DFT results

crystal; system; functional; remark; result
pyridine adsorbed on fluorinated α-Al2O3(0001), with 15.3 bridging F per nm²; coverage 0.73 per nm², intact; RPA@PBEsol//r2SCAN+rVV10; not checked against measurements; adsorption energy (negative if bound) -0.25 eV
BuNH2 adsorbed on Si(100)-(2×1), with one H on each dimer atom; coverage 0.85 per nm², intact; r2SCAN+rVV10; not checked against measurements; adsorption energy (negative if bound) -0.38 eV
HNMe2 adsorbed on fluorinated monoclinic HfO2(001), with 7.6 bridging F per nm²; coverage 0.95 per nm², intact; RPBE-D3//r2SCAN+rVV10; "not checked against measurements; one of several forms of this termination; the surface is metastable, as it has a lower form"; adsorption energy (negative if bound) -1.52 eV
O2 adsorbed on Si0.5Ge0.5(100) with OH on the Si and H on the Ge of each dimer, on alternate sides of the row; coverage 0.82 per nm², intact; RPBE-D3//r2SCAN+rVV10; "not checked against measurements; the gap nearly closes, so it's sensitive to the cell and method; one random arrangement of the alloy; at best metastable, as a reacted form is lower in r2SCAN+rVV10; a bond of the surface opens"; adsorption energy (negative if bound) -0.36 eV
hexafluoroacetylacetone (enol) adsorbed on β-Si3N4(0001) with 6.0 NH2 and 6.0 NH per nm²; coverage 0.67 per nm², intact; r2SCAN+rVV10; "not checked against measurements; at best metastable, as a reacted form is lower in r2SCAN+rVV10"; adsorption energy (negative if bound) -0.63 eV
GaCl3 adsorbed on α-cristobalite SiO2(101) with 4.9 single silanols per nm²; coverage 0.61 per nm², intact; ωB97M-V//r2SCAN+rVV10; "the same calculation in r2SCAN+rVV10 missed its lab check; counts from the monomer, though the vapour can be largely dimers"; adsorption energy (negative if bound) -1.27 eV
cod adsorbed on Al-terminated θ-CuAl2(001); cod: 1,5-cyclooctadiene; optB88-vdW//rev-vdW-DF2; the same calculation in rev-vdW-DF2 missed its lab check; "adsorption energy (negative if bound) -1.37 eV; formation energy (against CH4(g) and H2(g)) 6.75 eV"
Cr(CO)6 on the bare ruthenium (0001) surface; coverage 0.99 per nm², intact; rev-vdW-DF2; "the same calculation in r2SCAN+rVV10 missed its lab check; at best metastable, as a reacted form is lower in r2SCAN+rVV10"; adsorption energy (negative if bound) -2.99 eV
WCl5 on the bare molybdenum (110) surface; coverage 0.89 per nm², intact; rev-vdW-DF2; "the same calculation in r2SCAN+rVV10 missed its lab check; at best metastable, as a reacted form is lower in r2SCAN+rVV10"; adsorption energy (negative if bound) -5.66 eV
HNMe2 adsorbed on bare Cu(100); coverage 0.99 per nm², intact; r2SCAN+rVV10; this method missed its lab check; adsorption energy (negative if bound) -1.16 eV
NiCp(NO) adsorbed on Ni/Si-terminated NiSi(010) (axes b < a < c); -; r2SCAN+rVV10//rev-vdW-DF2; the same calculation in rev-vdW-DF2 missed its lab check; "adsorption energy (negative if bound) -3.32 eV; formation energy (against Ni(s), CH4(g), NH3(g), H2O(g) and H2(g)) 7.07 eV"
atomic I adsorbed on Si-terminated C49-TiSi2(021) (axes a < c < b); -; rev-vdW-DF2; this method missed its lab check; "adsorption energy (negative if bound) -2.81 eV; formation energy (against HI(g) and H2(g)) -1.69 eV"
GaEt3 adsorbed on hydroxylated wurtzite ZnO(10-10), with 3.0 terminal OH, 3.0 bridging OH and 3.0 H2O per nm²; coverage 0.75 per nm², intact; HSE06-D3//r2SCAN+rVV10; not checked against measurements; adsorption energy (negative if bound) -1.18 eV
ClF3-adsorbed hydroxylated anatase TiO2 (001) surface, 4.7 terminal OH groups/nm²; coverage 0.78 per nm², intact; r2SCAN+rVV10; "not checked against measurements; partly dissociated, with a bond stretched by over 18%; the real surface's reconstruction is left out"; adsorption energy (negative if bound) -1.12 eV